RPBE//rev-vdW-DF2 run on the reaction Al(CH3CH(CH2)CH3)* → Al* + CH3CH(CH2)CH3* on Al/Ru-terminated RuAl(110) finished: activation barrier relative to the adsorbed reactant = 1.26 eV
RPBE//rev-vdW-DF2 run on the reaction SiBrCH3* → CH3* + SiBr* on Si/Ti-terminated C54-TiSi2(131) (axes a < b < c) (remark: the saddle has no imaginary mode on a rigid slab; the barrier may be too low, as DFT didn't follow the whole path) finished: activation barrier relative to the adsorbed reactant = 1.20 eV
optB88-vdW//rev-vdW-DF2 run on Co(PF3)4(ads) → Co(PF3)3(ads) + PF3(ads) on mixed-terminated (Co/Si) CoSi2(110) (remark: the same calculation in rev-vdW-DF2 missed its lab check) finished: activation barrier relative to the adsorbed reactant = 0.45 eV
rev-vdW-DF2 run on reaction Al(acac)I* → AlI* + acac* on Al/Cu-terminated η2-CuAl(001) (axes b < c < a), acac: acetylacetonate (remark: this method missed its lab check) finished: activation barrier relative to the adsorbed reactant = 1.64 eV
optB88-vdW//rev-vdW-DF2 run on reaction SiH3Cl* → SiH2Cl* + H* on Si-terminated PtSi(011) (axes b < a < c) precovered with 15.8 Si per nm², 1.58 nm² cell (remark: the same calculation in rev-vdW-DF2 missed its lab check on clean surfaces' barriers; the search may have missed a lower arrangement of the layer) finished: activation barrier relative to the adsorbed reactant = 0.60 eV, transition-state energy referenced to the vapour-phase reactant = 0.16 eV
r²SCAN+rVV10//rev-vdW-DF2 run on adsorbed-state conversion of Hf(NH3)Br4 into Hf(HBr)(NH2)Br3 on (100)-oriented HfN with hafnium/nitrogen surface termination (remark: the same calculation in rev-vdW-DF2 missed its lab check) finished: activation barrier relative to the adsorbed reactant = 1.75 eV
RPBE//rev-vdW-DF2 run on HCOOH* dissociation to HCO* + OH* on Mo(321) with 1.8 acac/nm² preadsorbed, 1.67 nm² cell, acac: acetylacetonate (remark: the layer has a lower arrangement that the search missed) finished: activation barrier relative to the adsorbed reactant = 0.53 eV, reverse activation barrier from the separately adsorbed products = 2.06 eV
optB88-vdW//rev-vdW-DF2 run on bond scission of adsorbed Al(C2H5)F2 that gives AlF2* and C2H5* on the Al-terminated (10-11) surface of Ni2Al3 (remark: the same calculation in rev-vdW-DF2 missed its lab check) finished: activation barrier relative to the adsorbed reactant = 0.57 eV, transition-state energy referenced to the vapour-phase reactant = -1.91 eV
rev-vdW-DF2 run on CH3OH(a) → CH3(a) + OH(a) on fluorine-precovered ruthenium (0001) at 11.8 F nm⁻², 1.02 nm² cell (remark: this method missed its lab check on clean surfaces' barriers) finished: activation barrier relative to the adsorbed reactant = 2.45 eV, reverse activation barrier from the separately adsorbed products = 1.36 eV, transition-state energy referenced to the vapour-phase reactant = 1.02 eV, TS energy shift, covered minus clean surface, gas-referenced = 0.09 eV
RPBE//rev-vdW-DF2 run on reaction Ir(CH2CHCHCH2)(Cp)* → Ir(Cp)* + CH2CHCHCH2* on Ir(211) precovered with 7.7 CO per nm², 1.82 nm² cell (remark: the saddle has no imaginary mode on a rigid slab; the reactant is unbound in this method, so this means little) finished: activation barrier relative to the adsorbed reactant = 0.45 eV
r²SCAN+rVV10//rev-vdW-DF2 run on reaction C2* → 2 C* on Al/Cu-terminated θ-CuAl2(101) (remark: the same calculation in rev-vdW-DF2 missed its lab check; the surface itself rearranges) finished: activation barrier relative to the adsorbed reactant = 1.71 eV
optB88-vdW//rev-vdW-DF2 run on the reaction H2* → 2 H* on Al-terminated γ-TiAl(110) precovered with 8.8 H per nm², 1.37 nm² cell (remark: the same calculation in rev-vdW-DF2 missed its lab check on clean surfaces' barriers) finished: activation barrier relative to the adsorbed reactant = 0.97 eV, reverse activation barrier from the separately adsorbed products = 1.32 eV, transition-state energy referenced to the vapour-phase reactant = 0.82 eV, TS energy shift, covered minus clean surface, gas-referenced = -0.06 eV